Calculated properties

According to DFT-LDA, tetragonal P42/nmc HfO2 co-doped with Sc on 3.12% of cation sites and F on 1.56% of anion sites (stress-free, one quasi-random Hf31ScO63F cell) (remark: the same calculation in r2SCAN+rVV10 missed its lab check; linear only in small fields; functionals disagree widely) has a ⟨ε^S⟩, static relative permittivity of 60.2, a smallest principal static relative permittivity, strain-clamped of 18.3, a middle eigenvalue of the static dielectric tensor at fixed strain of 74.8 and a maximum principal static dielectric constant, strain-clamped of 87.6. According to r2SCAN+rVV10, the reaction O-H* + Ru(dmbd)(CO)3 → O-Ru(CO)3(dmbd·H)* (Ru(dmbd)(CO)3 = tricarbonyl(2,3-dimethylbutadiene)ruthenium) at a full inhibitor layer of (dimethylamino)trimethylsilane (bound by SiMe3(NMe2) + H* → SiC3H9* + C2H7N; 0.7 per nm²) on methylated amorphous SiO2 with 2.8 × 10¹⁴ Si-CH3/cm² and 1.4 × 10¹⁴ OH/cm² (SiOCH model) (1.45 nm² cell) (remark: not checked against measurements; one patch of a glass that a learned potential made; the slab may have a lower form) has a reaction energy to the adsorbed products, relative to the separated reactants of 0.13 eV.